Compound  System  Functional  Remark  Core-level Al 2p3/2 binding-energy shift (relative to the substrate's own line) [eV]
bare α-Al2O3 (0001) substrate  surface Al atom (bonded to 6 O; 0.7 Å below the adsorbate-free surface's top heavy atom) beside reacted SiMeCl3 (split into CH3Cl2Si (on Al and O) and Cl (on Al)), coverage 0.73 × 10¹⁴ cm⁻²  PBEsol ΔSCF on r2SCAN+rVV10 geometries  its lab check passed, but had no case like this; other products may be lower  0.15